{"compound": "amorphous In-Ga-Zn-O (In:Ga:Zn = 2:1:2)", "system": "O atom (bonded to 2 In and 2 Zn; 3.43 Å from the defect) at interstitial H (charge -1; as a hydroxyl; nearest metals Zn at 2.5 Å, In at 2.6 Å, Ga at 2.6 Å, Zn at 2.6 Å and Zn at 2.7 Å)", "method": "LAK on r2SCAN geometries", "remark": "such values missed their lab check; a learned potential made the glass; it may ionize in a larger cell; metals trap two of the electrons, and in HSE06 such forms are almost never as stable as charge +1", "quadrupole coupling C_Q of ¹⁷O [MHz]": 3.24}
{"compound": "amorphous In-Ga-Zn-O (In:Ga:Zn = 4:2:3)", "system": "O atom (bonded to 2 In, 1 Ga and 1 Zn at 2.00 to 2.23 Å), sample 2, generated by quenching, no defect introduced", "method": "r2SCAN", "remark": "such values missed their lab check; a learned potential made the glass; the sign means little, as η is near 1", "quadrupole coupling C_Q of ¹⁷O [MHz]": -2.17, "field-gradient asymmetry η": 0.90}
{"compound": "InGaZnO₄ (amorphous, quench rate = 270 K/ps)", "system": "O atom (bonded to 1 In and 3 Zn; 2.82 Å from the defect) at interstitial H (charge -1; as H on metal; nearest metals Zn at 1.7 Å, In at 1.9 Å, Ga at 2.9 Å, In at 3.1 Å and Ga at 3.5 Å)", "method": "r2SCAN", "remark": "such values missed their lab check; a learned potential made the glass; usually not the lowest form at this charge; includes a lasting rearrangement of the glass", "quadrupole coupling C_Q of ¹⁷O [MHz]": -1.42, "field-gradient asymmetry η": 0.57}
{"compound": "amorphous In-Ga-Zn-O (In:Ga:Zn = 4:1:1)", "system": "O atom (bonded to 2 In, 1 Ga and 1 Zn; 3.88 Å from the defect) at an O vacancy (charge +2; the missing O was bonded to 3 In and 1 Zn; nearest metals Zn at 2.1 Å, In at 2.4 Å, In at 2.7 Å, In at 2.8 Å and Ga at 3.2 Å)", "method": "LAK on r2SCAN geometries", "remark": "such values missed their lab check; a learned potential made the glass; includes a lasting rearrangement of the glass", "quadrupole coupling C_Q of ¹⁷O [MHz]": 2.21}
{"compound": "In₂O₃ with an amorphous structure", "system": "O atom (bonded to 4 In at 2.13 to 2.29 Å), sample 4, generated by quenching, no defect introduced", "method": "r2SCAN", "remark": "such values missed their lab check; a learned potential made the glass", "quadrupole coupling C_Q of ¹⁷O [MHz]": -2.17, "field-gradient asymmetry η": 0.83}
{"compound": "amorphous In-Ga-Zn-O (In:Ga:Zn = 3:1:2)", "system": "O atom (bonded to 2 In and 2 Zn at 1.95 to 2.30 Å), sample 3, generated by quenching, no defect introduced", "method": "HSE06 on r2SCAN geometries", "remark": "such values missed their lab check; a learned potential made the glass; the sign means little, as η is near 1", "quadrupole coupling C_Q of ¹⁷O [MHz]": 2.66}
{"compound": "non-crystalline In-Zn oxide of metal composition In:Zn = 1:2", "system": "O atom (bonded to 3 In and 1 Zn; to 2 In and 2 Zn without the defect; 3.84 Å from the defect) at an O vacancy holding one H (charge +1; as H on metal; the missing O was bonded to 1 In and 3 Zn; nearest metals Zn at 1.6 Å, Zn at 2.3 Å, In at 2.3 Å, Zn at 2.9 Å and Zn at 3.6 Å)", "method": "HSE06 on r2SCAN geometries", "remark": "such values missed their lab check; a learned potential made the glass; includes a lasting rearrangement of the glass", "quadrupole coupling C_Q of ¹⁷O [MHz]": 2.24}
{"compound": "amorphous In-Ga-Zn-O (In:Ga:Zn = 2:3:1)", "system": "O atom (bonded to 2 In and 2 Ga; 3.67 Å from the defect) at interstitial H (charge -1; as a hydroxyl; nearest metals Ga at 2.5 Å, In at 2.5 Å, Ga at 2.6 Å, Ga at 3.0 Å and Ga at 3.0 Å)", "method": "LAK on r2SCAN geometries", "remark": "such values missed their lab check; a learned potential made the glass; it may ionize in a larger cell; metals trap two of the electrons, and in HSE06 such forms are almost never as stable as charge +1", "quadrupole coupling C_Q of ¹⁷O [MHz]": -2.38}
{"compound": "amorphous In-Ga-Zn oxide (In:Ga:Zn = 10:1:1)", "system": "O atom (bonded to 4 In; to 3 In without the defect; 3.89 Å from the defect) at an O vacancy holding two H (charge 0; as two H on metals; the missing O was bonded to 3 In and 1 Zn; nearest metals In at 2.1 Å, In at 2.2 Å, Zn at 2.3 Å, In at 3.1 Å and In at 3.2 Å)", "method": "r2SCAN", "remark": "such values missed their lab check; a learned potential made the glass", "quadrupole coupling C_Q of ¹⁷O [MHz]": 3.68, "field-gradient asymmetry η": 0.59}
{"compound": "amorphous In-Ga-Zn-O (In:Ga:Zn = 1:3:2)", "system": "O atom (bonded to 3 Ga; 2.46 Å from the defect) at interstitial H (charge +1; as a hydroxyl; nearest metals Ga at 2.4 Å, Zn at 2.5 Å, Ga at 2.9 Å, In at 3.0 Å and In at 3.0 Å)", "method": "LAK on r2SCAN geometries", "remark": "such values missed their lab check; a learned potential made the glass", "quadrupole coupling C_Q of ¹⁷O [MHz]": 4.32}
{"compound": "amorphous In-Ga-Zn-O (In:Ga:Zn = 3:1:1)", "system": "O atom (bonded to 4 In; 3.61 Å from the defect) at an O vacancy holding two H (charge +2; as one H on metal and a hydroxyl; the missing O was bonded to 2 In and 2 Zn; nearest metals In at 2.0 Å, Zn at 2.2 Å, In at 2.4 Å, Zn at 2.7 Å and Zn at 3.1 Å)", "method": "r2SCAN", "remark": "such values missed their lab check; a learned potential made the glass", "quadrupole coupling C_Q of ¹⁷O [MHz]": 2.16, "field-gradient asymmetry η": 0.14}
{"compound": "amorphous In-Ga-Zn oxide (In:Ga:Zn = 2:2:1)", "system": "O atom (bonded to 3 Ga at 1.85 to 2.05 Å), defect-free, quenched sample 3", "method": "LAK on r2SCAN geometries", "remark": "such values missed their lab check; a learned potential made the glass", "quadrupole coupling C_Q of ¹⁷O [MHz]": 5.09}
{"compound": "Ga₂O₃ with an amorphous structure", "system": "O atom (bonded to 3 Ga; 2.93 Å from the defect) at interstitial H (charge +1; as a hydroxyl; nearest metals Ga at 2.4 Å, Ga at 2.5 Å, Ga at 2.7 Å, Ga at 3.1 Å and Ga at 3.3 Å)", "method": "LAK on r2SCAN geometries", "remark": "such values missed their lab check; a learned potential made the glass; includes a lasting rearrangement of the glass", "quadrupole coupling C_Q of ¹⁷O [MHz]": 5.61}
{"compound": "amorphous In-Ga-Zn-O (In:Ga:Zn = 1:1:2)", "system": "O atom (bonded to 1 In, 1 Ga and 2 Zn; 3.42 Å from the defect) at an O vacancy (charge +2; the missing O was bonded to 1 In and 3 Zn; nearest metals Zn at 2.0 Å, Zn at 2.0 Å, Zn at 2.3 Å, In at 2.4 Å and In at 3.3 Å)", "method": "LAK on r2SCAN geometries", "remark": "such values missed their lab check; a learned potential made the glass; includes a lasting rearrangement of the glass", "quadrupole coupling C_Q of ¹⁷O [MHz]": 2.88}
{"compound": "amorphous Ga-Zn oxide (Ga:Zn = 1:2)", "system": "O atom (bonded to 2 Ga and 2 Zn; to 1 Ga and 2 Zn without the defect; 2.84 Å from the defect) at interstitial H (charge -1; as H on metal; nearest metals Ga at 1.5 Å, Zn at 2.2 Å, Zn at 2.3 Å, Zn at 2.9 Å and Zn at 3.4 Å)", "method": "LAK on r2SCAN geometries", "remark": "such values missed their lab check; a learned potential made the glass; usually not the lowest form at this charge", "quadrupole coupling C_Q of ¹⁷O [MHz]": 2.86}
{"compound": "amorphous In-Ga-Zn oxide (In:Ga:Zn = 2:1:1)", "system": "O atom (bonded to 3 In and 1 Zn; to 2 In and 1 Zn without the defect; 3.45 Å from the defect) at interstitial H (charge -1; as a hydroxyl; nearest metals In at 2.6 Å, Zn at 2.6 Å, In at 2.6 Å, In at 2.6 Å and Zn at 2.7 Å)", "method": "r2SCAN", "remark": "such values missed their lab check; a learned potential made the glass; it may ionize in a larger cell; metals trap two of the electrons, and in HSE06 such forms are almost never as stable as charge +1", "quadrupole coupling C_Q of ¹⁷O [MHz]": 1.53, "field-gradient asymmetry η": 0.52}
{"compound": "non-crystalline In-Zn oxide of metal composition In:Zn = 1:1", "system": "O atom (bonded to 2 In and 1 Zn; to 3 In and 1 Zn without the defect; 2.55 Å from the defect) at an O vacancy (charge +2; the missing O was bonded to 3 In and 2 Zn; nearest metals In at 2.0 Å, In at 2.4 Å, Zn at 2.5 Å, Zn at 2.7 Å and In at 2.7 Å)", "method": "r2SCAN", "remark": "such values missed their lab check; a learned potential made the glass", "quadrupole coupling C_Q of ¹⁷O [MHz]": 5.07, "field-gradient asymmetry η": 0.50}
{"compound": "amorphous In-Ga-Zn-O (In:Ga:Zn = 1:1:4)", "system": "O atom (bonded to 1 Ga and 3 Zn; 3.97 Å from the defect) at an O vacancy holding one H (charge +1; as H on metal; the missing O was bonded to 4 Zn; nearest metals Zn at 1.9 Å, Zn at 2.1 Å, Zn at 2.4 Å, Zn at 2.8 Å and Zn at 2.9 Å)", "method": "LAK on r2SCAN geometries", "remark": "such values missed their lab check; a learned potential made the glass", "quadrupole coupling C_Q of ¹⁷O [MHz]": -1.26}
{"compound": "non-crystalline In-Ga oxide of metal composition In:Ga = 1:5", "system": "O atom (bonded to 2 In and 2 Ga; 3.51 Å from the defect) at interstitial H (charge -1; as H on metal; nearest metals Ga at 1.7 Å, In at 2.0 Å, Ga at 3.1 Å, Ga at 3.2 Å and Ga at 3.2 Å)", "method": "HSE06 on r2SCAN geometries", "remark": "such values missed their lab check; a learned potential made the glass; usually not the lowest form at this charge; includes a lasting rearrangement of the glass; the sign means little, as η is near 1", "quadrupole coupling C_Q of ¹⁷O [MHz]": 2.64}
{"compound": "amorphous In-Ga-Zn-O (In:Ga:Zn = 3:2:1)", "system": "O atom (bonded to 2 In, 1 Ga and 1 Zn; 2.64 Å from the defect) at interstitial H (charge +1; as a hydroxyl; nearest metals In at 2.4 Å, In at 2.6 Å, Ga at 2.6 Å, Ga at 2.6 Å and Zn at 2.7 Å)", "method": "r2SCAN", "remark": "such values missed their lab check; a learned potential made the glass", "quadrupole coupling C_Q of ¹⁷O [MHz]": -3.14, "field-gradient asymmetry η": 0.33}
{"compound": "non-crystalline In-Ga oxide of metal composition In:Ga = 1:1", "system": "O atom (bonded to 1 In and 2 Ga at 1.82 to 2.19 Å), sample 2, generated by quenching, no defect introduced", "method": "r2SCAN", "remark": "such values missed their lab check; a learned potential made the glass", "quadrupole coupling C_Q of ¹⁷O [MHz]": 4.93, "field-gradient asymmetry η": 0.28}
{"compound": "non-crystalline In-Ga oxide of metal composition In:Ga = 1:2", "system": "O atom (of a hydroxyl; neighbours Ga at 1.92 Å (which has 5 O), In at 2.27 Å (6 O); H at 0.978 Å; 0.98 Å from the defect) at interstitial H (charge -1; as a hydroxyl; nearest metals Ga at 2.3 Å, Ga at 2.6 Å, Ga at 2.7 Å, In at 2.8 Å and Ga at 3.1 Å)", "method": "r2SCAN", "remark": "such values missed their lab check; a learned potential made the glass; metals trap two of the electrons, and in HSE06 such forms are almost never as stable as charge +1; includes a lasting rearrangement of the glass", "quadrupole coupling C_Q of ¹⁷O [MHz]": 6.74, "field-gradient asymmetry η": 0.58}
{"compound": "amorphous In-Ga-Zn oxide (In:Ga:Zn = 1:3:6)", "system": "O atom (bonded to 2 Ga and 2 Zn; 1.78 Å from the defect) at an O vacancy holding one H (charge -1; as H on metal; the missing O was bonded to 2 Ga and 2 Zn; nearest metals Ga at 1.3 Å, Zn at 1.8 Å, Zn at 2.0 Å, Zn at 3.1 Å and Ga at 3.6 Å)", "method": "LAK on r2SCAN geometries", "remark": "such values missed their lab check; a learned potential made the glass; metals trap two of the electrons, and in HSE06 such forms are almost never as stable as charge +1; includes a lasting rearrangement of the glass", "quadrupole coupling C_Q of ¹⁷O [MHz]": 2.47}
{"compound": "non-crystalline In-Zn oxide of metal composition In:Zn = 5:1", "system": "O atom (bonded to 4 In; 3.07 Å from the defect) at interstitial H (charge +1; as a hydroxyl; nearest metals In at 2.5 Å, In at 2.7 Å, In at 2.8 Å, In at 2.8 Å and In at 2.9 Å)", "method": "HSE06 on r2SCAN geometries", "remark": "such values missed their lab check; a learned potential made the glass", "quadrupole coupling C_Q of ¹⁷O [MHz]": -2.34}